[r2SCAN+rVV10] native-oxide model for ruthenium consisting of a disordered RuO₂ layer on Ru(0001) with 3.8 OH per square nanometre, reaction C2H3O2* → CH3* + CO2 at a full inhibitor layer of acetic acid (bound by AcOH + OH* → C2H3O2* + H2O; 3.8 per nm²), 1.57 nm² periodic slab model (remark: a structure isn't fully relaxed; its electronic state is in doubt; one patch of a glass that a learned potential made): C-C distance at the transition state, for a bond that the reaction breaks = 2.15 Å, O-Ru interatomic distance at the TS geometry (shorter of two bonds broken in the reaction) = 2.09 Å, oxygen–ruthenium distance in the transition state for the longer of the two such bonds broken in the reaction = 3.59 Å, lower bound on the saddle-point imaginary frequency = 444 1/cm, zero-point correction to the energy barrier (ΔZPE‡) = -0.08 eV